DFT results

InGa2P3 in Cc | r²SCAN | total magnetic moment per atom: 0.0 μB/atom
rock-salt scandium antimonide in Fm-3m | r²SCAN+rVV10 | total magnetic moment per atom: 0.0 μB/atom
Au₂SSnTe₃Zn in Cc | r²SCAN+rVV10 | total magnetic moment per atom: 0.0 μB/atom
Ge₁₀Rh₄Tm₅ in P4/mbm | r²SCAN (remark: 4f moments left out) | total magnetic moment per atom: 0.0 μB/atom